When Cr on Si's site in β-Si3N4 in P63/m (charge -1, spin 3/2, about Cs symmetry, nucleus: Si with 4 N at 1.70 to 1.75 Å, 3.13 Å from the atom with the most spin, mean of 2 alike) is calculated with HSE06 hybrid DFT (remark: the isotropic part lacks core polarization), the weakest principal silicon-29 hyperfine coupling is -9.12 MHz, the intermediate-magnitude principal value of the ²⁹Si hyperfine tensor is -9.35 MHz and the largest-magnitude principal component of A(²⁹Si) is -11.9 MHz.